compound; space group; case; theory; remark; computed reference band gap, defect-free bulk [eV]
ZnTe; F-43m, #216; (111) coherent twin boundary, rotation twin, repeat distance 36 Å along the normal; HSE06 on r2SCAN geometries; not checked against measurements; 2.238
GaAs; F-43m, #216; (111) ISF, stretched by 3% perpendicular to the plane, with the work term for that constant stress included, periodic images 47 Å apart; HSE06 on r2SCAN geometries; not checked against measurements; 1.011
BAs; F-43m, #216; (111) ISF, stretched by 3% perpendicular to the plane, with the work term for that constant stress included, periodic images 48 Å apart; HSE06 on r2SCAN geometries; not checked against measurements; 1.767
AlAs; F-43m, #216; shifted (110) APB, after in-plane rigid-body translation from the ideal structure, repeat period 30 Å; HSE06 on r2SCAN geometries; not checked against measurements; 2.088
SiC; F-43m; intrinsic stacking fault on (111), under 3% compressive strain along the plane's normal, counting the work against that constant stress, repeated every 49 Å; HSE06 on r2SCAN geometries; not checked against measurements; 1.979
ZnS; P63mc, #186; intrinsic I2 fault on the (0001) plane, spacing between periodic images d = 50 Å; TASK on r2SCAN geometries; not checked against measurements; 4.000
AlSb; F-43m, #216; (111) coherent twin boundary, twinned by rotation, not reflection, both in-plane axes shortened by 2%, boundary recurring every 36 Å; HSE06 on r2SCAN geometries; not checked against measurements; 1.582